First-principles data

compound; symmetry; method; remark; formation energy from the elements [eV per atom]
rhombohedral LaSI (lanthanum sulfide iodide); No. 166; TM; doubtful: it includes the strain energy of another functional's geometry; -2.12
rhombohedral ZnZr2N; No. 160; PBEsol; -; -1.04
orthorhombic Pt5Au; No. 65; SCAN+rVV10; doubtful: it includes the strain energy of another functional's geometry; 0.06
tetragonal Sr3Sc2O5Te; No. 123; LDA; -; -3.26
cubic ZrRuFeGe; No. 216; r2SCAN+rVV10; -; -0.38
trigonal ordered VS0.5Te1.5; No. 164; rVV10; -; -0.39
tetragonal SrNa2SiTe4; No. 121; PET-OMat-S (machine-learned potential); -; -0.81
triclinic I8BrCl3; No. 1; optB86b-vdW; doubtful: it includes the strain energy of another functional's geometry; -0.50
rhombohedral Zn3GaAlSe6; No. 160; HSE06; -; -0.78
rhombohedral NaLiSn2F6; No. 146; LDA; doubtful: it includes the strain energy of another functional's geometry; -2.62
rhombohedral In7NAs6; No. 160; SOGGA; doubtful: it includes the strain energy of another functional's geometry; -0.02
cubic HfCu4Ga; No. 216; MACE-MPA-0 (machine-learned potential); -; -0.13